Computed values

Compound; Symmetry; Method; Fermi-level density of states [per eV per atom]
Pt₂PdCa; R-3m; DFT-r2SCAN; 0.59